DFT results

Hf2CoSb [P21/m] / DFT (r2SCAN) / electrons per atom (filled shells, Hf 5d) 3.1 / band centre from the Fermi level (filled shells, Hf 5d) -2.27 eV / electrons per atom (filled shells, Co 3d) 7.8 / band centre from the Fermi level (filled shells, Co 3d) -2.11 eV / electrons per atom (filled shells, Sb 5s) 1.5 / band centre from the Fermi level (filled shells, Sb 5s) -10.49 eV
triclinic MoYON2 [P1] / DFT (r2SCAN) / electrons per atom (filled shells, Y 4d) 1.2 / band centre from the Fermi level (filled shells, Y 4d) -4.83 eV / electrons per atom (filled shells, Mo 4d) 3.9 / band centre from the Fermi level (filled shells, Mo 4d) -4.90 eV / electrons per atom (filled shells, O 2p) 4.9 / band centre from the Fermi level (filled shells, O 2p) -4.90 eV